1. Cu<sub>2</sub>O(100) with 5.6×10¹⁴ cm⁻² bridging OH (copper native oxide model), reaction C6H11* + H2 → C6H12 + H* at a full inhibitor layer of 3-hexyne (bound by hexyne + H* → C6H11*; 2.8 per nm²), 1.43 nm² of surface per supercell: r2SCAN+rVV10 (remark: this method missed its lab check on layers' densities and losses; the gaseous product is hardly bound there) reaction energy with the products still adsorbed, referenced to the separated reactants 0.62 eV
2. gas-phase dissociation BH(OiPr) → B(OiPr) + H: r2SCAN-D4//ωB97X-D3(BJ) (remark: not checked against measurements) energy required to break the bond at T = 0 K 2.62 eV
3. Ni in place of one Si atom 0.4 Å below the Si-terminated NbSi2(10-12) surface, Ni relaxes off the site: BEEF-vdW on rescaled rev-vdW-DF2 geometries (remark: the same calculation in rev-vdW-DF2 missed its lab check on pure metals) energy change on replacing one Si with Ni (solid Si and ferromagnetic solid Ni reservoirs) 1.11 eV, segregation energy relative to the equivalent site 4.1 Å below the surface (negative if this site is favored) -0.20 eV
4. am-SiO<sub>2</sub> with a surface OH concentration of 4.1 per nm², Hf atom (in C11H24HfN3; bonded to 3 N and 5 C, and to O of the surface) of reacted HfCp(NMe2)3 (turned into C11H24HfN3 (with H from the slab, on O)), adsorbed at a surface density of 0.69 × 10¹⁴ per cm²: r2SCAN ΔSCF on r2SCAN+rVV10 geometries (remark: not checked against measurements; one small patch, and a learned potential made the glass; the surface is metastable, as it has a lower form; other products may be lower; less sure for a transition metal in a compound) hafnium 4f7/2 binding energy minus that of hafnium bonded to 3 nitrogen and 5 carbon atoms in gaseous HfCp(NMe2)3 0.75 eV, initial-state part of the Hf 4f7/2 shift (relative to Hf bonded to 3 N and 5 C in gaseous HfCp(NMe2)3) 1.27 eV, final-state (screening) part of the Hf 4f7/2 shift (relative to Hf bonded to 3 N and 5 C in gaseous HfCp(NMe2)3) -0.52 eV
5. Ir (Fm-3m), S trapped at a vacancy, S next to 8 Ir, including the vacancy's formation, S taken from S2 gas: RPBE on rescaled r2SCAN geometries (remark: not checked against measurements) energy of solution ΔE<sub>sol</sub> (ZPE not included) 1.92 eV, zero-point-corrected dissolution energy (zero-point term from r²SCAN) 1.94 eV
6. aqueous-phase oxidation by the HO<sub>2</sub>⁻ anion of the Si–H bond in SiGe modeled as a Si(GeH<sub>3</sub>)F<sub>2</sub>–H cluster, 3 additional explicit water molecules, 1 M etchant, stepwise oxidation: ωB97M-V/SMD//B3LYP-D4 (remark: this method missed its lab check; probably too high, as this functional overestimates saddles with a long O-O bond) electronic energy of the second transition state relative to the separated reactants (H-O forms, Si-H breaks, O-O breaks and H transfer) -30.5 kJ/mol
7. TiCl<sub>3</sub>* -> TiCl<sub>2</sub>* + Cl* on γ-TiAl(110) with Al termination: r2SCAN+rVV10//rev-vdW-DF2 (remark: this method puts whole depositions too far uphill; the energy of spin polarization is rev-vdW-DF2's; the slab's lower magnetic state isn't used) reaction energy at infinite separation of the adsorbed species 0.39 eV
8. amorphous mixed oxide of indium, gallium and zinc in the atomic proportions 2:1:2, Zn atom (bonded to 4 O; 3.12 Å from the defect) at interstitial H (charge -1; as a hydroxyl; nearest metals Ga at 2.5 Å, Ga at 2.6 Å, Zn at 2.7 Å, Zn at 2.7 Å and Zn at 3.0 Å): DFT-r2SCAN (remark: not checked against measurements; a learned potential made the glass; it may ionize in a larger cell; metals trap two of the electrons, and in HSE06 such forms are almost never as stable as charge +1; includes a lasting rearrangement of the glass; without the cell's charged background, about 0.2 eV higher per unit of positive charge; with the core hole its sign may differ) initial-state ΔBE(Zn 1s) vs. the Zn mean in the defect-free film 0.02 eV, initial-state contribution to the Zn 1s binding energy shift, referenced to the same atom with no defect present 0.06 eV
9. otherwise H-saturated Si(001)(2×1), reaction H* + Cl* → HCl(g) (recombinative desorption) at the two atoms of one dimer (Si-H and Ge-Cl), slab model with a 2.36 nm² lateral cell: HSE06-D3(BJ)//r2SCAN+rVV10 (remark: not checked against measurements) energy change of reaction, final state = separated products 2.48 eV, energy change of reaction up to the adsorbed products 2.30 eV, desorption energy of the volatile product 0.18 eV
10. reaction TiBr* + H* → Ti* + HBr* on Si-terminated TiSi(210) (axes b < c < a): r2SCAN+rVV10//rev-vdW-DF2 (remark: this method puts whole depositions too far uphill) reaction energy at infinite separation of the adsorbed species 2.46 eV
11. anatase TiO<sub>2</sub>, interstitial Ga (Ga<sub>i</sub>), lowest-energy structure on the migration pathway: DFT-PBEsol (remark: not checked against measurements) lowest principal value of the elastic dipole tensor for q = +3, E<sub>F</sub> = E<sub>VBM</sub> (positive = expansive) 11.2 eV, middle eigenvalue of the elastic dipole tensor, charge state +3, E<sub>F</sub> at the valence band maximum (positive for lattice expansion) 16.1 eV, largest principal value of the elastic dipole tensor in charge state +3 with the Fermi level at the VBM (positive for lattice expansion) 20.4 eV
12. BPSG oxide with atomic ratios B/Si = 3/14 and P/Si = 2/14 (simulation cell Si<sub>28</sub>B<sub>6</sub>P<sub>4</sub>O<sub>75</sub>), reaction P=O + H2O → P(OH)-OH of one molecule with one P=O bond, at one 1.46 Å bond picked for a low product, with the attacked P bonded to 4 O, and the double bond's O to 1 P: r2SCAN+rVV10 (remark: this method missed its lab check on reaction energies; the glass is a bond-switching model; other bonds change too) reaction Gibbs energy at 25 °C and 1 bar partial pressure of each gas -0.23 eV, reaction Gibbs energy at 400 °C and 1 bar partial pressure of each gas 0.45 eV, reaction Gibbs energy at 900 °C and 1 bar partial pressure of each gas 1.34 eV